Computed values

| compound | space group | system | theory | result |
|---|---|---|---|---|
| TiZr2Se3Te3 | Cm, No. 8 | - | r²SCAN+D3(BJ) | a 14.38 Å; b 3.808 Å; lattice parameter c 9.434 Å |
| BaCu | R-3m | La substituting for Ba, 1 in 14 | r²SCAN | a 4.435 Å; lattice parameter c 24.85 Å; ⟨dNN⟩ (dopant site, 6-fold coordination) 3.025 Å; relative change in volume per atom -1.604 % |